Simulation summary

Crystal & Symmetry & Functional & Remark & Result \\
\hline
Mg4PAsI2 & P2/m, monoclinic & N12 & doubtful & CBM effective mass 0.26 m_e \\
Y3LaSb2Se2 & Pm, monoclinic & vdW-DF2 & - & DOS near EF (about ±0.2 eV) 0.506 states/eV per atom \\